DFT results

BaIr2GeP (I4mm) by r²SCAN -> Fermi-level DOS projected onto Ba 5d orbitals (per eV per Ba atom) 0.50, Fermi-level DOS projected onto Ir 5d orbitals (per eV per Ir atom) 0.27, Fermi-level DOS projected onto Ge 4s orbitals (per eV per Ge atom) 0.027, Fermi-level DOS projected onto Ge 4p orbitals (per eV per Ge atom) 0.29, Fermi-level DOS projected onto P 3p orbitals (per eV per P atom) 0.20
HgZn(AsO4)(OH) (Pnma) by r²SCAN -> average Bader volume per Hg atom 19.0 Å3, average Bader volume per Zn atom 8.6 Å3, average Bader volume per H atom 1.9 Å3, average Bader volume per As atom 7.8 Å3, average Bader volume per O atom 13.5 Å3
Pd5AuIn4 (P4/mmm) by r²SCAN -> occupation n_4d per Pd atom 9.4, occupied Pd 4d band centre relative to EF -3.18 eV, occupation n_5d per Au atom 9.7, occupied Au 5d band centre relative to EF -4.22 eV, occupation n_5s per In atom 1.0, occupied In 5s band centre relative to EF -6.81 eV
Y3Ga12Al (P4/mmm) by r²SCAN -> Fermi-level DOS projected onto Y 4d orbitals (per eV per Y atom) 0.38, Fermi-level DOS projected onto Ga 4s orbitals (per eV per Ga atom) 0.092, Fermi-level DOS projected onto Ga 4p orbitals (per eV per Ga atom) 0.22, Fermi-level DOS projected onto Al 3p orbitals (per eV per Al atom) 0.13